Simulation summary

According to r²SCAN, the (112) surface of CaPdF4 (I4/mcm) (ending in F over 2 F, from the bulk band edges) has an ionisation energy of 7.2 eV.